| formula | space group | theory | remark | result |
|---|---|---|---|---|
| Hf2Au | I4/mmm | LDA | doubtful: it includes the strain energy of another functional's geometry | formation energy -0.43 eV/atom |
| KLiTa2O6 | R3 | MACE-MPA-0 (machine-learned potential) | - | volume 12.9 Å³/atom |